Simulation summary

DFT-r2SCAN run on Cu (Fm-3m), cleavage through a sheet of V on Cu sites in the (111) plane, 4.52 V per nm² or 1 per 4 primitive cells of the plane, neutral cell, cut between atomic planes 2.06 Å apart finished: traction at a rigid opening displacement of 2.2 Å = 4.18 GPa
DFT-PBEsol run on Fe (Im-3m), cleavage through a sheet of Ni on Fe sites in the (110) plane, 4.55 Ni per nm² or 1 per 4 primitive cells of the plane, neutral cell, cut between atomic planes 1.97 Å apart finished: traction at a rigid opening displacement of 2.2 Å = 7.03 GPa
DFT-r2SCAN run on Rh (rhodium metal) (Fm-3m), cleavage along the (110) plane, interlayer spacing 1.34 Å at the cleavage plane (remark: r2SCAN probably overstates the clean faces' magnetism) finished: traction at a rigid opening displacement of 1.05 Å = 26.4 GPa, traction at a rigid opening displacement of 1.4 Å = 20.1 GPa, traction at a rigid opening displacement of 1.9 Å = 12.1 GPa, traction at a rigid opening displacement of 2.6 Å = 5.36 GPa, traction at a rigid opening displacement of 3.6 Å = 1.44 GPa
DFT-r2SCAN run on Al (aluminum) (Fm-3m), cleavage along a (111) plane doped with Co at Al sites, Γ_Co = 3.63 nm⁻² (1 per 4 primitive 2D cells), cell charge q = 0, cleaved between atomic planes spaced by 2.30 Å finished: traction at a rigid opening displacement of 0.25 Å = 12.5 GPa, traction at a rigid opening displacement of 0.45 Å = 15.7 GPa, traction at a rigid opening displacement of 0.51 Å = 15.9 GPa, traction at a rigid opening displacement of 0.65 Å = 15.2 GPa, traction at a rigid opening displacement of 0.9 Å = 12.2 GPa, traction at a rigid opening displacement of 1.4 Å = 6.67 GPa